Calculated properties

Crystal	Symmetry	Case	Functional	Calculated VBM–CBM gap [eV]
Y3Ga2PbGe (yttrium gallium lead germanide)	Cm, #8	-	HSE06	0.00
Ga2InSe2Te	-	ultrathin sheet, in-plane uniaxial ε = +3%, ⊥ shortest lattice translation, other dimensions kept constant	r2SCAN	1.46
C8H12O4	P-1	-	HSE06+D3(BJ)	5.08
Ti12CO3N2	Cmm2	at 7.5 GPa	r2SCAN+rVV10	0.00